DFT results

When the (0 0 1) facet of monoclinic MnAg3In2 intermetallic in Pm, No. 6 is calculated with GGA-PBEsol, the surface energy γ is 1.06 J m-2.
When the (12-32) facet of rhombohedral Ta2MnCo3 intermetallic in R-3m, No. 166 is calculated with r²SCAN, the surface energy γ is 2.84 J m-2.
We ran r²SCAN on the (1 1 0) facet of monoclinic Cd12As7Te2 in C2/m, No. 12 and found that its surface energy γ is 0.40 J m-2.
When the (-311) surface of PdHf15O32 in P1 is calculated with r²SCAN (remark: may be polar), the surface energy γ is 1.39 J m-2.